crystal	space group	system	theory	remark	result
(110)-oriented Mg4AgIn5 surface	P4/mmm, #123	9.1 Å film	r2SCAN meta-GGA	-	average nearest-neighbor distance 3.063 Å; film thickness measured between the outermost atomic centers 7.134 Å; shortest interatomic contact 2.856 Å
Lu2ZrO5	Cmcm	(001) surface, 10.7 Å film	HSE06 hybrid DFT	-	average nearest-neighbor distance 2.069 Å; film thickness measured between the outermost atomic centers 8.953 Å; shortest interatomic contact 1.946 Å
PbBi2Po4	R-3m, #166	2D slab, 1 layer	r2SCAN+rVV10	-	average nearest-neighbor distance 3.199 Å; vertical distance between the top and bottom atoms 11.65 Å; cell length a 4.510 Å
VIr3In2	P4/mmm	(101) surface, 11.2 Å film	DFT (PBEsol)	-	average nearest-neighbor distance 2.610 Å; film thickness measured between the outermost atomic centers 10.47 Å; shortest interatomic contact 2.433 Å
Rh8Pt	-	(110)-oriented film, about 11 Å thick ({100} on the underlying cubic axes), with Au for the outermost Rh	DFT (PBEsol)	-	average nearest-neighbor distance 2.657 Å; vertical distance between the top and bottom atoms 9.874 Å; first-neighbor distance from a substitutional site to the film's host atoms 2.835 Å
BeZnGe2As4	I-4	(100) surface, 13.8 Å film	HSE06 hybrid DFT	-	average nearest-neighbor distance 2.338 Å; film thickness measured between the outermost atomic centers 14.11 Å; shortest interatomic contact 2.202 Å
CuIrS2	-	(11-20)-oriented film, about 14 Å thick (on the ordered crystal's own axes), with Ru for the outermost Ir	DFT (PBEsol)	-	average nearest-neighbor distance 2.174 Å; vertical distance between the top and bottom atoms 12.20 Å; first-neighbor distance from a substitutional site to the film's host atoms 2.254 Å
(100)-oriented TiCoPtGa surface	I-4m2, #119	3.9 Å film	r2SCAN meta-GGA	-	average nearest-neighbor distance 2.470 Å; film thickness measured between the outermost atomic centers 2.520 Å; shortest interatomic contact 2.393 Å
(111)-oriented Mg6Bi2N surface	Fm-3m, #225	5.2 Å film	r2SCAN meta-GGA	-	average nearest-neighbor distance 2.437 Å; film thickness measured between the outermost atomic centers 3.679 Å; shortest interatomic contact 2.201 Å
(11-20)-oriented CaZnGe surface	P63/mmc, #194	4.2 Å film	r2SCAN meta-GGA	-	average nearest-neighbor distance 2.597 Å; film thickness measured between the outermost atomic centers 2.060 Å; shortest interatomic contact 2.403 Å
(100)-oriented Sr2Ga3 surface	Fdd2, #43	7.8 Å film	r2SCAN meta-GGA	-	average nearest-neighbor distance 2.799 Å; film thickness measured between the outermost atomic centers 6.847 Å; shortest interatomic contact 2.453 Å
(110)-oriented ordered Zr0.2Ti0.8Fe surface	P4/mmm, #123	8.4 Å film	r2SCAN meta-GGA	-	average nearest-neighbor distance 2.469 Å; film thickness measured between the outermost atomic centers 6.967 Å; shortest interatomic contact 2.389 Å
(11-20)-oriented Hf2CSi surface	P63/mmc, #194	6.5 Å film	r2SCAN meta-GGA	-	average nearest-neighbor distance 2.200 Å; film thickness measured between the outermost atomic centers 4.896 Å; shortest interatomic contact 2.112 Å
(100)-oriented ThRh2B2C surface	I4/mmm, #139	5.8 Å film	r2SCAN meta-GGA	-	average nearest-neighbor distance 1.910 Å; film thickness measured between the outermost atomic centers 3.814 Å; shortest interatomic contact 1.469 Å
(100)-oriented HfPt8 surface	I4/mmm, #139	4.2 Å film	r2SCAN meta-GGA	-	average nearest-neighbor distance 2.691 Å; film thickness measured between the outermost atomic centers 2.714 Å; shortest interatomic contact 2.546 Å
Ag3Ga2	-	(0001)-oriented film, about 11 Å thick, with Al for the outermost Ga	DFT (PBEsol)	doubtful: the cells may differ in a second way, such as a distortion that only some of them made, so their differences needn't come from the stated change	average nearest-neighbor distance 2.655 Å; vertical distance between the top and bottom atoms 8.556 Å; first-neighbor distance from a substitutional site to the film's host atoms 2.648 Å
(100)-oriented Ca2Cu2Sn surface	C2/c, #15	14.1 Å film	r2SCAN meta-GGA	-	average nearest-neighbor distance 2.717 Å; film thickness measured between the outermost atomic centers 12.40 Å; shortest interatomic contact 2.456 Å
(10-11)-oriented Fe3Ga2 surface	R-3m, #166	4.2 Å film	r2SCAN meta-GGA	-	average nearest-neighbor distance 2.430 Å; film thickness measured between the outermost atomic centers 3.677 Å; shortest interatomic contact 2.378 Å
(10-10)-oriented β-Nb2C surface	-	15.6 Å film	r2SCAN meta-GGA	-	average nearest-neighbor distance 2.149 Å; film thickness measured between the outermost atomic centers 13.96 Å; shortest interatomic contact 2.026 Å
ordered Sn0.6Ge0.4Se2	C2/m, #12	2D slab, 1 layer	r2SCAN+D3(BJ)	-	average nearest-neighbor distance 2.615 Å; vertical distance between the top and bottom atoms 3.258 Å; cell length a 3.733 Å; b lattice parameter 32.28 Å
(010)-oriented Cs4PtO4 surface	C2/m, #12	13.2 Å film	r2SCAN meta-GGA	-	average nearest-neighbor distance 2.339 Å; film thickness measured between the outermost atomic centers 12.35 Å; shortest interatomic contact 1.877 Å
stibnite Sb2S3	Pnma, #62	2D slab, 1 layer	r2SCAN+D3(BJ)	-	average nearest-neighbor distance 2.491 Å; vertical distance between the top and bottom atoms 4.859 Å; cell length a 3.798 Å; b lattice parameter 11.13 Å
(100)-oriented MgTi2Ga2 surface	P4/mbm, #127	10.4 Å film	r2SCAN meta-GGA	-	average nearest-neighbor distance 2.618 Å; film thickness measured between the outermost atomic centers 9.024 Å; shortest interatomic contact 2.484 Å
(010)-oriented Cd4ZnS3Se2 surface	Cm, #8	6.2 Å film	HSE06 hybrid DFT	-	average nearest-neighbor distance 2.446 Å; film thickness measured between the outermost atomic centers 4.661 Å; shortest interatomic contact 2.270 Å